Relaxed structures from a DFT study of W substituting for Al at the Σ9 (221)[1-10] symmetric tilt grain boundary in CsCl-type RuAl

They can include metastable forms and reference structures, such as a clean host or a free molecule. Learned potentials proposed many of the starting structures, and made any amorphous part.

A bicrystal and its third vector (Al71Ru72W), relaxed in r2SCAN:
144
Lattice="6.328 6.328 0.0071 -6.328 6.328 0.007 0.0001 0.0272 24.4643" pbc="T T T"
Al -2.109 9.145 0.011
Ru -4.218 7.875 1.267
Ru 0.002 7.875 1.27
Ru 4.217 7.875 1.27
Al -2.111 6.269 1.664
Al 2.11 6.265 1.661
Al 0.002 12.597 1.671
Ru -4.219 4.905 2.177
Ru -0.001 4.908 2.18
Ru 4.22 4.908 2.187
Al -2.109 3.625 2.643
Al 2.109 3.621 2.642
Al 0 9.953 2.65
Ru -0.004 2.117 2.93
Ru -2.105 8.445 2.944
Ru 2.109 8.44 2.927
Al -4.219 7.011 3.68
Al -0.003 7.007 3.692
Al 4.221 7.007 3.692
Ru -2.11 5.638 4.159
Ru 2.109 5.636 4.152
Ru 0.001 11.966 4.166
Al -0.001 4.2 4.638
Al 2.109 10.514 4.638
Al -2.109 10.527 4.652
Ru -2.109 2.82 5.085
Ru 2.109 2.815 5.078
Ru 0 9.148 5.092
Al 2.109 7.776 5.531
Al -0.003 1.443 5.553
Al -2.106 7.771 5.567
Ru -4.219 6.314 6.1
Ru 0.008 6.333 6.128
Ru 4.211 6.333 6.128
Al 2.109 4.889 6.622
Al -2.108 4.889 6.661
Al -0.001 11.217 6.668
Ru 0.006 3.515 7.111
Ru -2.116 9.843 7.125
Ru 2.109 9.831 7.124
Al -4.219 8.417 7.539
Al -2.104 2.146 7.56
Al -0.005 8.474 7.568
Ru -0.007 0.708 8.064
Ru -2.103 7.036 8.078
Ru 2.109 7.006 8.099
Al -4.219 5.669 8.529
Al -0.035 5.627 8.552
Al 4.254 5.627 8.559
Ru 2.109 4.184 9.154
Ru -2.132 4.216 9.27
Ru 0.023 10.544 9.278
Al 0.009 2.756 9.567
Al -2.119 9.084 9.58
Al 2.109 9.055 9.578
Ru -4.218 7.793 10.039
Ru -0.009 7.767 10.03
Ru 4.227 7.767 10.03
W 2.11 6.264 10.53
Al 0.02 0.074 10.553
Al -2.128 6.402 10.567
Ru -4.218 4.797 10.968
Ru -0.012 4.812 11.005
Ru 4.232 4.812 11.012
Ru 0.002 2.168 12.222
Al 2.11 3.58 12.211
Al -4.218 6.982 12.235
Al -0.032 6.972 12.243
Al 4.251 6.972 12.242
Ru 2.11 8.424 12.204
Ru -2.11 8.495 12.236
Al -2.127 3.54 12.353
Al 0.018 9.868 12.356
Ru -4.219 4.845 13.494
Ru 0.002 4.826 13.535
Ru 4.219 4.825 13.542
Al 0.004 0.11 13.92
Al -2.112 6.437 13.934
Al 2.11 6.432 13.9
Ru -4.218 7.8 14.43
Ru 0.003 7.803 14.425
Ru 4.216 7.803 14.425
Al -0.001 2.749 14.892
Al -2.108 9.077 14.906
Al 2.11 9.097 14.885
Ru -2.105 4.268 15.193
Ru 2.11 4.267 15.187
Ru -0.003 10.596 15.199
Al -4.218 5.701 15.92
Al 0.001 5.71 15.934
Al 4.219 5.71 15.941
Ru 0.001 0.748 16.41
Ru -2.109 7.076 16.424
Ru 2.11 7.082 16.405
Al -2.109 2.191 16.882
Al 2.11 2.191 16.887
Al 0.001 8.519 16.889
Ru 0.002 3.568 17.333
Ru -2.11 9.896 17.347
Ru 2.11 9.894 17.338
Al -2.11 4.936 17.799
Al 2.11 4.941 17.801
Al 0.002 11.264 17.806
Ru -4.218 6.384 18.361
Ru 0.001 6.386 18.361
Ru 4.219 6.386 18.361
Al 0.001 1.504 18.904
Al -2.109 7.832 18.918
Al 2.11 7.832 18.905
Ru -2.108 2.873 19.366
Ru 2.11 2.874 19.371
Ru 0 9.201 19.374
Al -4.218 4.249 19.809
Al 0.001 4.248 19.812
Al 4.219 4.248 19.82
Ru -2.108 5.692 20.292
Ru 2.11 5.694 20.297
Ru 0 12.02 20.299
Al -4.218 7.066 20.786
Al 0.001 7.067 20.786
Al 4.219 7.067 20.786
Ru 0.001 2.171 21.522
Ru -2.109 8.499 21.536
Ru 2.11 8.501 21.525
Al -2.109 3.678 21.808
Al 2.11 3.681 21.812
Al 0.001 10.006 21.815
Ru -4.218 4.963 22.264
Ru 0 4.962 22.267
Ru 4.219 4.962 22.275
Al -2.108 6.323 22.789
Al 2.11 6.325 22.794
Al 0 12.651 22.796
Ru -4.218 7.931 23.202
Ru 0 7.932 23.202
Ru 4.22 7.932 23.202
Al 0 2.845 24.462
Ru -2.109 4.239 24.457
Ru 2.11 4.239 24.461
Al -4.218 5.749 24.454
Al -0.001 5.749 24.456
Al 4.221 5.749 24.463
Al 2.11 9.173 24.461
Ru 0 10.567 24.464
